Computed values

We ran r2SCAN+rVV10 on amorphous Zn67Ge28Al5 oxide (remark: a learned potential made the glass) and found that its phonon heat capacity C<sub>v</sub>(500 K) in the harmonic approximation is 0.593 J/(g K) and its phonon heat capacity C<sub>v</sub>(600 K) in the harmonic approximation is 0.612 J/(g K).